First-principles data

When the H interstitial at SiO2/4H-SiC interfaces on the two polar faces (1.2 Å into the amorphous SiO2 from interface 1, the Si face, (0001), of 4H-SiC against SiO2, bonded to 1 C at charge +2, bonded to 1 Si at charge -1) is calculated with HISS (remark: one site in one model; includes a wider rearrangement of the stack; the same calculation in HSE06 missed its lab check), the thermodynamic transition level ε(+2/+1) relative to the 4H-SiC valence band maximum is 0.01 eV and the thermodynamic transition level ε(0/-1) relative to the 4H-SiC valence band maximum is 3.24 eV.